First-principles data

Q: What does rev-vdW-DF2 give for the CH$_{3}$NCH/Mo(111) adsorption system?
A: The net Bader charge on the adsorbate is -1.10 e, the work function change on adsorption (one adsorbate per 1.2 nm²) is -0.40 eV and the highest harmonic wavenumber of the adsorbate is 3030 cm-1.

Q: What does r2SCAN give for B on Si's site next to interstitial C in diamond cubic Si [Fd-3m] (charge 0, C2v symmetry, local vibrational mode: the 4th highest of 4)?
A: The isotope shift of the harmonic wavenumber (¹³C in place of ¹²C at the defect's C) is -3.0 cm-1 and the isotope shift of the harmonic wavenumber (¹⁰B in place of ¹¹B at the defect's B) is 4.9 cm-1.

Task: estimate the r2SCAN result for the vacancy-H pair ($\mathrm{V_{Sn}}$–$\mathrm{H_{i}}$) in tetragonal rutile stannic oxide (charge -3, C1 but nearly Cs symmetry, local vibrational mode: the highest of 3 found about its light atoms, mainly a stretch of O-H) (remark: further local modes may be missing).
Answer: anharmonic fundamental wavenumber (along this mode alone) 3313 cm-1, anharmonic first-overtone wavenumber 6435 cm-1, anharmonic fundamental wavenumber (with D in place of H) 2450 cm-1, anharmonic H/D wavenumber ratio 1.353 and anharmonic change of the wavenumber (from the harmonic one) -5.3 %

Task: estimate the r2SCAN result for the hexagonal stacking band of 4 layers on (111) in CdSe (cadmium(II) selenide) [F$\bar{4}$3m] (interface pair recurring every 57 Å) (remark: not checked against measurements; a shift away from the gap comes only from the repetition).
Answer: calculated band gap narrowing 0.000 eV, valence band edge relative to the perfect crystal's 0.013 eV and conduction band edge relative to the perfect crystal's 0.013 eV

Q: What does HSE06+rVV10 on r2SCAN+rVV10 geometries give for lone Nb adatom on a suspended h-BN sheet, one layer thick, with a tetravacancy of one N and its three neighbours, its 6 edge atoms each saturated with one H (remark: the same calculation in r2SCAN+rVV10 missed its lab check; a lower state that displaces an atom of the sheet isn't counted)?
A: The binding energy (at its deepest site, against the free atom, positive if bound) is 0.93 eV and the energy relative to an adatom on the pristine sheet (at its deepest site) is -0.01 eV.

Q: What does harmonic transition-state theory on r2SCAN+rVV10//rev-vdW-DF2 give for AlH(CH$_{3}$)F* dissociation to AlHF* + CH$_{3}$* on Al$_{3}$Ta(110)-Al (remark: the same calculation in rev-vdW-DF2 missed its lab check on barriers)?
A: The log10 of the forward rate constant in s⁻¹ (200 °C) is 3.0, the log10 of the forward rate constant in s⁻¹ (300 °C) is 4.7, the log10 of the forward rate constant in s⁻¹ (400 °C) is 6.0, the log10 of the backward rate constant in s⁻¹ (300 °C, per site at unit coverages) is 11.6 and the log10 of the reaction probability per collision from the gas (300 °C) is 0.0.

Task: estimate the BEEF-vdW on rescaled rev-vdW-DF2 geometries result for O in place of one Cu atom 1.2 Å below the Cu(110) surface (O relaxes off the site) (remark: the same calculation in rev-vdW-DF2 missed its lab check on pure metals; metastable, as a structure with a displaced host atom lies lower).
Answer: substitution energy (O taken from gaseous H2O minus H2, Cu returned to solid Cu) 1.13 eV and segregation energy (from the like site 3.7 Å deep, negative if this site is favored) -1.41 eV

Q: What does PBEsol ΔSCF on r2SCAN+rVV10 geometries give for a Zr atom (bonded to 4 Cl, and to 2 O of the surface) of intact adsorbed ZrCl4 on α-quartz SiO2(0001) with 9.7 geminal silanols per nm² (coverage 0.70 per nm²) (remark: its lab check passed, but had no case like this; its calibration, in a metal, may not carry over; less sure for a transition metal in a compound)?
A: The core-level Zr 3d5/2 binding energy (from the vacuum level of the adsorbate-free surface, calibrated to one measured line) is 187.62 eV.

Q: What does PW6B95-D3(BJ)//ωB97X-D3(BJ) give for the gas-phase ligand exchange TiBr4 + SiH2Cl2 → TiBr3Cl + SiH2BrCl (remark: not checked against measurements)?
A: The activation enthalpy at 298 K (from separated reactants, singlet path) is 92.9 kJ/mol.

Task: estimate the r2SCAN result for an O vacancy near the interface of orthorhombic Hf0.5Zr0.5O2(100) on amorphous SiO2 (0.7 Å into the orthorhombic Hf0.5Zr0.5O2 from interface 1) (remark: one site in one model; shallow levels aren't counted).
Answer: stable charge with the Fermi level at the VBM of orthorhombic Hf0.5Zr0.5O2 2 e and stable charge with the Fermi level at the CBM of orthorhombic Hf0.5Zr0.5O2 0.00 e

Task: estimate the r2SCAN+rVV10 result for Y-doped wurtzite Al$_{0.67}$Sc$_{0.33}$N with Y on 16.7% of cation sites ((0001) film, ε$_{xx}$ = ε$_{yy}$ = -2%, single SQS cell (Al$_{24}$Sc$_{16}$Y$_{8}$N$_{48}$), single ferroelectric domain) (remark: not checked against measurements).
Answer: elastic constant C11 261 GPa, elastic constant C12 155 GPa, elastic constant C13 134 GPa, elastic constant C33 199 GPa and elastic constant C44 79 GPa

Task: estimate the HSE06 on r2SCAN+rVV10 geometries result for a freestanding (100)-oriented ZrO$_{2}$ thin film 6 cation layers thick, cut from the ferroelectric orthorhombic Pca2_1 phase (polar c direction, ε$_{∥}$ = -3% (biaxial), both faces bare) (remark: this method missed its lab check; the k-mesh can miss a band edge).
Answer: ionisation energy (from the bulk band edge, mean of both faces) 8.72 eV

Task: estimate the r2SCAN-D4//ωB97X-D3(BJ) result for a reaction intermediate of AlF$_{3}$ + Al(CH$_{3}$)$_{3}$ → Al(CH$_{3}$)F$_{2}$ + Al(CH$_{3}$)$_{2}$F (ligand exchange, gas phase) (S = 0, new bonds formed and old bonds not yet broken) (remark: not checked against measurements).
Answer: enthalpy at 298 K relative to the separated reactants -172.5 kJ/mol

Q: What does rev-vdW-DF2 give for CH on Rh(111) with 4.0 preadsorbed CHC per nm² (cell cross-section 1.01 nm^2) (remark: the surface itself rearranges)?
A: The shortest bond from adsorbate C to surface Rh is 1.98 Å and the C-H bond length within the adsorbate is 1.10 Å.

Task: estimate the DD-RSH-CAM result for Se on As's site in CuAu-ordered GaAlAs2 [P-4m2] (an ordered alloy) (remark: a charge may not be stable; this method missed its lab check).
Answer: transition level above valence band (+1/-1) 2.00 eV and transition level below conduction band (+1/-1) 0.03 eV

Task: estimate the HSE06 on r2SCAN+rVV10 geometries result for cubic (B1) Al$_{0.67}$Sc$_{0.33}$N with 12.5% Be on the cation sublattice and 4.17% compensating vacancies on the N sublattice (zero stress, one Al$_{26}$Sc$_{16}$Be$_{6}$N$_{46}$ special quasirandom structure (SQS)) (remark: the same calculation in r2SCAN+rVV10 missed its lab check).
Answer: energy relative to the wurtzite phase 90.9 meV per formula unit